{"formula": "KH2PO3S", "sg": "Cm", "case": "+1% biaxial strain in the (010) plane, other dimensions held", "xc": "GLLB-SC", "mean electron mass [m_e]": 0.52}
{"formula": "monoclinic ZnHg₂Te₃", "sg": "C2, no. 5", "case": "+0.5% uniaxial strain parallel to [100]", "xc": "LDA", "mean electron mass [m_e]": 0.23}
{"formula": "TlGaSeTe", "sg": "Fmmm", "case": "+1% uniaxial strain along [100]", "xc": "GGA-PBE", "mean electron mass [m_e]": 0.46}
{"formula": "CrOCl", "sg": "P2/c", "xc": "rev-vdW-DF2", "remark": "doubtful", "mean electron mass [m_e]": 2.49}
{"formula": "monoclinic CrNaO₂", "sg": "C2/m, no. 12", "xc": "GGA-PBEsol", "mean electron mass [m_e]": 1.59}
{"formula": "monoclinic InGa₂YN₄", "sg": "P2/m, no. 10", "xc": "GGA-PBEsol", "remark": "doubtful: the gap is so narrow that the bands may be inverted", "mean electron mass [m_e]": 0.27}
{"formula": "cubic TiAlBaLaO₆", "sg": "F4̄3m, no. 216", "xc": "r²SCAN", "remark": "doubtful", "mean electron mass [m_e]": 1.69}
{"formula": "tetragonal TiHfSr₂O₆", "sg": "I4/m, no. 87", "xc": "GGA-PBE", "remark": "doubtful", "mean electron mass [m_e]": 0.79}
{"formula": "trigonal In₃Sc₂YN₆", "sg": "P3m1, no. 156", "case": "biaxial ε∥ = -1%, (0001) plane", "xc": "GGA-PBEsol", "mean electron mass [m_e]": 0.48}
{"formula": "rock-salt LiCl", "sg": "Fm3̄m, no. 225", "case": "under 12 GPa", "xc": "GGA-PBE", "mean electron mass [m_e]": 0.40}
{"formula": "monoclinic ordered Ge₀.₅Si₀.₅O₂", "sg": "P2₁, no. 4", "xc": "GGA-PBEsol", "mean electron mass [m_e]": 0.54}
{"formula": "trigonal ordered ZnSe₀.₅Te₀.₅", "sg": "P3m1, no. 156", "xc": "LDA", "mean electron mass [m_e]": 0.09}
{"formula": "Cs4MnNi3F12", "sg": "R-3m", "xc": "GGA-PBE", "remark": "doubtful", "mean electron mass [m_e]": 8.90}
{"formula": "monoclinic VNb₂TaO₁₀", "sg": "Pm, no. 6", "case": "+1.5% uniaxial strain parallel to [100]", "xc": "r2SCAN+D3(BJ)", "remark": "doubtful", "mean electron mass [m_e]": 1.42}
{"formula": "rhombohedral ordered In₁.₅Ga₀.₅O₃", "sg": "R3, no. 146", "xc": "GGA-PBE", "mean electron mass [m_e]": 0.15}
{"formula": "trigonal ScGe₂SbTe₅", "sg": "P3m1, no. 156", "xc": "GGA-PBEsol", "mean electron mass [m_e]": 0.42}